1. LaAgCd (P-6m2): r²SCAN average volume per atom 26 A^3/atom
2. CuInHfTe3 (No. 11): r2SCAN+rVV10 average volume per atom 28 A^3/atom
3. Mg2NiIn (No. 123): r²SCAN average volume per atom 18 A^3/atom
4. Y2AgAu6 (No. 12): r²SCAN average volume per atom 20 A^3/atom
5. Sr3GaIrO7 (Cm): r²SCAN average volume per atom 13 A^3/atom
6. Ti3Ru2Rh (No. 123): r²SCAN average volume per atom 14 A^3/atom
7. YHfCu4 (No. 123): r²SCAN average volume per atom 16 A^3/atom
8. HfRhPt2 (No. 123): r²SCAN average volume per atom 16 A^3/atom